DFT results

With B2GP-PLYP-D3(BJ)//ωB97X-D3(BJ), we obtain for the vapor-phase elimination of atomic H from C2H3Cl to give CHClCH (parent molecule: chloroethylene) (remark: not checked against measurements) a bond dissociation energy (BDE) at 0 K of 4.72 eV.

With r²SCAN, we obtain for an In atom (bonded to 5 O; 3.72 Å from the defect) at interstitial H (charge -1; as H on metal; nearest metals Ga at 1.7 Å, In at 2.0 Å, Ga at 2.7 Å, In at 3.3 Å and In at 3.3 Å) in amorphous In-Ga mixed oxide with a molar In-to-Ga ratio of 1:1 (remark: not checked against measurements; a learned potential made the glass; usually not the lowest form at this charge; without the cell's charged background, about 0.2 eV higher per unit of positive charge; with the core hole its sign may differ) an initial-state In 1s core-level binding energy shift relative to the In average in the defect-free film of -0.46 eV and an In 1s binding energy shift in the initial-state approximation, relative to the same atom without the defect of -0.13 eV.

With r2SCAN+rVV10, we obtain for the reaction N-SiH3* + NH2 → N-SiH2* + NH3 (hydrogen abstraction by a radical; following N-H* + SiH3(NiPr2) → N-SiH3* + HNiPr2; the grafted Si is bonded to one NH of the surface) on β-Si3N4(0001) with 6.0 NH2 and 6.0 NH per nm² (1.50 nm² cell) (remark: not checked against measurements) an Ea (from the adsorbed state) of 0.01 eV, an E(TS) − E(separated reactants) of -0.15 eV, a back-reaction barrier from the surface-bound products of 0.94 eV and an overall barrier height including desorption, max(Ej − Ei) over all states i and later states j of 0.22 eV.

Calculations on gaseous SiF(OMe)3 (name: fluorotrimethoxysilane) with ωB97X-D3(BJ) yield a net Hirshfeld charge on the Si atom of 0.57 e, a net Hirshfeld charge on the F atom of -0.21 e and a net Hirshfeld charge per methoxo group of -0.12 e.

Calculations on anatase TiO2 with 1 Y for Ti and 1 Cl for O in 8 formula units (lowest arrangement found, stress-free, space group P1) with GGA-PBEsol (remark: not checked against measurements; functionals give different space groups) yield a wavenumber of the lowest-lying optic mode at the Brillouin-zone centre (24-atom cell, no LO–TO splitting) of 36 cm⁻¹ and a frequency of the highest zone-center optical mode (24 atoms per cell, no LO/TO splitting) of 788 cm⁻¹.

With LAK on r2SCAN geometries, we obtain for a Zn atom (neighbours O at 1.93, 1.98 and 2.10 Å; nearest metal Ga at 2.84 Å; 1.86 Å from the defect) at an O vacancy (charge +1; the missing O was bonded to 2 Ga and 2 Zn; nearest metals Zn at 1.9 Å, Ga at 2.0 Å, Ga at 2.5 Å, Zn at 2.6 Å and Zn at 3.1 Å) in amorphous Ga-Zn oxide (Ga:Zn = 1:1) (remark: not checked against measurements; a learned potential made the glass; the isotropic part lacks core polarization; this form is never the stable one in HSE06) an isotropic ⁶⁷Zn hyperfine coupling constant of 237 MHz, a ⁶⁷Zn hyperfine coupling Axx (smallest-magnitude principal value) of 225 MHz, a ⁶⁷Zn hyperfine principal value (intermediate in magnitude) of 228 MHz and a largest-magnitude principal component of the zinc-67 hyperfine interaction of 258 MHz.

With HSE, we obtain for charge-compensated Zn-doped tetragonal ZrO2 (P42/nmc) with Zn on 6.25% of cation sites and vacancies on 3.12% of O sites (relaxed lattice parameters and positions (zero stress), one Zr30Zn2O62 SQS, no configurational averaging) (remark: not checked against measurements) a shortest axis of the pseudocubic unit cell of 5.077 angstrom, an intermediate pseudo-cubic cell parameter of 5.083 angstrom and a longest cell edge in the pseudocubic setting of 5.178 angstrom.

With GGA-PBEsol, we obtain for interfacial Mn in the Cu(111)/N-TaN(0001) coincidence interface (N-terminated TaN, WC structure type) (interfacial solute density of one atom per 0.66 nm², 4:3 surface cells in coincidence at 30°, TaN side strained by -0.6% and -0.6%) (remark: the same calculation in r2SCAN missed its lab check; an idealized interface, with no sites tried inside the TaN; the fracture surfaces are metastable) a Rice-Wang change in cleavage work per impurity atom (negative when embrittling), impurity left on the Cu side of the cleaved interface of 1.06 eV.